Simulation summary

1. C8H18BBr2NO2 in P-1: r²SCAN+rVV10 field gradient Vzz (B) -1.55 ×10²¹ V/m², field gradient's asymmetry (B) 0.35, quadrupole coupling size (B) 1.52 MHz, highest NQR line (B) 0.777 MHz, field gradient Vzz (N) -2.95 ×10²¹ V/m², field gradient's asymmetry (N) 0.01